{"compound": "the reaction Ru(PhEt)(chd)* → Ru(chd)* + PhEt* on Ru(0001) precovered with 5.0 H per nm²", "system": "1.59 nm² cell, PhEt: ethylbenzene, chd: 1,3-cyclohexadiene", "method": "r2SCAN+rVV10//rev-vdW-DF2", "remark": "the same calculation in rev-vdW-DF2 missed its lab check on clean surfaces' barriers; the search may have missed a lower arrangement of the layer; the path may rise further; any barrier to entering the layer is left out; only an estimate, as no saddle converged", "saddle-point energy with respect to the gaseous reactant [eV]": -1.26}
{"compound": "reaction Mo(C6H6)2* → Mo(cyclo[CCHCHCHCHCH])(C6H6)* + H* on Mo(110) precovered with 9.1 NH per nm²", "system": "A = 1.75 nm²", "method": "rev-vdW-DF2", "remark": "this method missed its lab check on clean surfaces' barriers; the barrier may be too high, as the path starts above the reactants' lowest state; the layer rearranges into a higher form than its reference, and a lower one may exist; any barrier to entering the layer is left out", "saddle-point energy with respect to the gaseous reactant [eV]": -0.44}
{"compound": "the reaction Ir(EtCp)(cod)* → Ir(EtCp)* + cod* on Ir(111) precovered with 5.0 O per nm²", "system": "1.61 nm² cell, cod: 1,5-cyclooctadiene", "method": "optB88-vdW//rev-vdW-DF2", "remark": "the same calculation in rev-vdW-DF2 missed its lab check on clean surfaces' barriers; the barrier may be too high, as the path starts above the reactants' lowest state; any barrier to entering the layer is left out; DFT didn't follow the whole path", "saddle-point energy with respect to the gaseous reactant [eV]": 0.06}
{"compound": "reaction Rh(acac)3* → Rh(CH3C(O)CHC(CH2)O)(acac)2* + H* on Rh(111) precovered with 5.1 O per nm²", "system": "1.57 nm² cell, acac: acetylacetonate", "method": "r2SCAN+rVV10//rev-vdW-DF2", "remark": "the same calculation in rev-vdW-DF2 missed its lab check on clean surfaces' barriers; any barrier to entering the layer is left out; the slab's lower magnetic state isn't used", "saddle-point energy with respect to the gaseous reactant [eV]": -2.28}